Zr2Ti3N5 (C2/m), -1.2% uniaxial strain along [001] by SevenNet-l3i5 (machine-learned potential) -> strain energy per atom 1.410 meV atom⁻¹, σ (uniaxial, tension positive) -3.492 GPa
CaGa5 (F-43m), at a pressure of 0.5 GPa by PET-MAD-S 1.6 (machine-learned potential) -> volume per atom 19.5 A^3/atom
1T-NbSe2, biaxially strained by -1.5% in the (0001) plane by optB88-vdW (remark: without LO-TO splitting) -> highest phonon wavenumber at q = 0 (without LO–TO splitting) 301 cm⁻¹
InLiO (P4/mmm), biaxially strained by +1.5% in the (001) plane by GGA-PBEsol -> cell length a 3.026 Å, c-axis length 4.446 Å, density ρ 5.620 g/cm³, mean nearest-neighbour distance 2.167 Å, minimum distance from Li to its nearest neighbors 2.140 Å, maximum first-shell bond length around lithium 2.140 Å